crystal; space group; functional; result
orthorhombic Pd₁₄GaTe; Amm2; DFT-r2SCAN; "dNN(Pd–Ga) 2.65 angstrom; dNN(Pd–Te) 2.67 angstrom; minimum Pd–Pd interatomic distance 2.69 angstrom"
monoclinic Mg₂Au₂Ga₃; C2/m; DFT-r2SCAN; N(EF) with SOC 0.27 per eV per atom
orthorhombic Ag₅Au₁₂Al₂; Immm; DFT-r2SCAN; electric field gradient Vzz at Al -0.02 ×10²¹ V/m²
monoclinic (NH₄)₂CrO₄; C2/m; r²SCAN+rVV10; "hole mass 9° off the bc-plane normal 4.3 m_e; mh* (∥ b) 6.2 m_e; hole band mass in a direction inclined at 9° to [001] 9.5 m_e"
monoclinic CaHgTi₂O₆; C2/c; DFT-r2SCAN; "dNN(Ti–O) 1.77 angstrom; dNN(Hg–O) 2.05 angstrom; dNN(Ca–O) 2.36 angstrom"
trigonal BaMgAu₂Zn₂; P3̄m1; DFT-r2SCAN; N(EF) with SOC 0.45 per eV per atom
triclinic C₈H₅BF₃IO₄; P1̄; r²SCAN+rVV10; dNN(O–I) 2.05 angstrom
Ba3CaSb2O6; P-3m1; DFT-r2SCAN; "volume-normalised absorption cross-section of a small spherical particle in water over 400–700 nm 17 μm²/μm³; volume-normalised absorption cross-section of a small spherical particle in water over 700–1350 nm 10 μm²/μm³"